Task: estimate the HSE06 on r2SCAN+rVV10 geometries result for polar orthorhombic (Pca21) ZrO2 with Y on 6.25% of the cation sites and compensating vacancies on 1.56% of the O sites ((111) film at -2% biaxial strain, one quasi-random Zr30Y2O63 cell) (remark: not checked against measurements).
Answer: theoretical electronic band gap (counting any defect levels) 4.8 eV

Task: estimate the HSE06 on r2SCAN geometries result for an O atom (bonded to 1 In and 3 Zn; 3.60 Å from the defect) at interstitial H (charge -1; as a hydroxyl; nearest metals Zn at 2.4 Å, Zn at 2.5 Å, Zn at 2.5 Å, Ga at 2.7 Å and In at 2.8 Å) in In-Ga-Zn oxide (amorphous, 5:1:6 metal atomic ratio) (remark: such values missed their lab check; a learned potential made the glass; it may ionize in a larger cell; metals trap two of the electrons, and in HSE06 such forms are almost never as stable as charge +1; includes a lasting rearrangement of the glass).
Answer: nuclear quadrupole coupling constant C_Q of ¹⁷O 1.77 MHz

Task: estimate the HSE06 ΔSCF on r2SCAN+rVV10 geometries result for a C atom (in C4H10Al; bonded to 2 H, C and Al; C-C 1.54 Å, C-Al 1.96 Å) of the adsorbed product of the step O-H* + AlEt3 → O-AlEt2* + C2H6 on α-cristobalite SiO2(101) surface with 4.9 single silanol groups per nm² (coverage 0.61 per nm²) (remark: its lab check passed, but had no case like this; the product may have lower forms).
Answer: C 1s XPS peak position on a binding-energy scale zeroed at the adsorbate-free surface's vacuum level and calibrated with one measured line 288.65 eV

Q: What does r2SCAN+rVV10//rev-vdW-DF2 give for the HCOOH + I → HCOO + HI reaction with all species adsorbed on Mo(110) (remark: not checked against measurements)?
A: The ΔE_rxn (species adsorbed separately) is 1.43 eV.

Task: estimate the r²SCAN result for a Ga self-interstitial in indium gallium zinc oxide (space group P2/m) (with its cations ordered, net spin 1 μB at charge +2 and 0 μB at charge +1, in a metastable form at charge +2) (remark: one charge is never the lowest (negative U); the same atoms are lower as another defect; this method missed its lab check).
Answer: (+2/+1) double donor level above the valence band 1.57 eV and (+2/+1) double donor level below the conduction band 0.22 eV

Q: What does HSE06 ΔSCF give for a Si atom (bonded to 1 F at 1.59 Å and 3 C at 1.84 to 1.89 Å; bonded to the added F; 0.4 Å into the 4H-SiC from the interface) at a Si dangling bond (backed by three C) with added F (charge 0; 0.3 Å into the amorphous SiO2 from the interface) in a stack of SiO2/4H-SiC(1-100) interface (remark: atoms' shifts narrowly missed their lab check; one small model of the interface; the frozen core made Si's shifts 12% too large in test molecules)?
A: The Si 2p binding energy shift with respect to the same atom without the defect is 0.94 eV.

Task: estimate the HSE result for the Al-S pair (Al(Si)–S(Si)) in diamond cubic elemental silicon (charge 0, spin 1/2, about Cs symmetry, nucleus: Al with 3 Si at 2.41 to 2.42 Å and 1 S at 2.43 Å, part of the defect, 4.07 Å from the atom with the most spin) (remark: the isotropic part lacks core polarization).
Answer: smallest-magnitude principal component of A(²⁷Al) -0.56 MHz, intermediate-magnitude principal component of A(²⁷Al) -0.84 MHz and principal ²⁷Al hyperfine coupling of largest magnitude 2.35 MHz

Task: estimate the RPBE on r2SCAN+rVV10 geometries result for single Fe atom on freestanding pristine graphene (remark: the same calculation in r2SCAN+rVV10 missed its lab check).
Answer: E_ads at the most favorable site, referenced to the isolated atom, positive for binding -0.02 eV and transition-state energy for penetration relative to the free atom 6.46 eV

Q: What does CCSD(T)//ωB97X-D3(BJ) give for the gas-phase electron-impact dissociative ionization TiCl3(OH) + e⁻ → Cl⁺ + TiCl2(OH) + 2e⁻ (remark: not checked against measurements; some of this molecule's thresholds have a large triples correction)?
A: The 0 K thermochemical limit for the reaction is 16.89 eV.

Q: What does binary-encounter-Bethe (BEB) theory on Hartree-Fock orbitals with an ωB97M-V threshold give for gaseous SiH(NEt2)2 (name: bis(diethylamido)hydridosilicon) (remark: not checked against measurements)?
A: The total ionization cross section at an incident electron energy of 8 eV is 0.331 Å², the total ionization cross section at an incident electron energy of 10 eV is 0.820 Å², the total ionization cross section at an incident electron energy of 12 eV is 1.60 Å², the total ionization cross section at an incident electron energy of 15 eV is 3.77 Å², the total ionization cross section at an incident electron energy of 20 eV is 9.92 Å² and the total ionization cross section at an incident electron energy of 30 eV is 19.4 Å².

Q: What does r2SCAN+rVV10 give for ZrO2 in space group Pca2₁ (No. 29) ((001) film at 0% biaxial strain, single domain, axis 1 the long one and 3 along the polarization as counted from fluorite)?
A: The electronic (clamped-ion) part of the piezoelectric coefficient e33 is 0.66 C/m2, the ionic contribution to the piezoelectric coefficient e33 is -2.32 C/m2 and the elastic stiffness coefficient C33, clamped-ion contribution is 423 GPa.

Task: estimate the RPBE on rescaled rev-vdW-DF2 geometries result for N in place of one Ir atom 0.8 Å below the Si-terminated IrSi(011) surface (axes b < a < c, N relaxes off the site) (remark: the same calculation in rev-vdW-DF2 missed its lab check on pure metals; run without spin, though it may be magnetic).
Answer: ΔE for host + NH3(g) → host with N in place of one Ir + 3/2 H2(g) + Ir(s) 2.85 eV